DFT results

## low-cristobalite SiO<sub>2</sub>(101) (single-silanol coverage: 4.9 nm⁻²), band of the C-C stretch of CH bonded to two C and Hf (mixed with the bend of CH bonded to two C and Hf; the higher in wavenumber of 2 such; 4 modes per cell) at the reacting site after the step O-H* + HfCp2Cl2 → O-Hf(C5H5)2Cl* + HCl, supercell cross-section 1.6 nm²
r2SCAN+rVV10 results
remark: such values missed their lab check in r2SCAN+rVV10; the product may have lower forms
lowest harmonic frequency in the band: 1391 1/cm
harmonic vibrational frequency of the band's highest mode: 1401 1/cm